Simulation summary

Q: What does r2SCAN+D3(BJ)-ATM give for ordered Ba₂.₅Sr₀.₅S₂O (#12) (remark: doubtful: the cell and its end members may not have kept one structure)?
A: The energy of mixing from Ba5SrO6 and Ba5SrS6 in the C2/m structure is 98.36 meV/atom.

Task: estimate the r2SCAN result for SrBa₅SO₅ (#8).
Answer: energy of mixing from Ba5SrO6 and Ba5SrS6 in the C2/m structure 64.08 meV/atom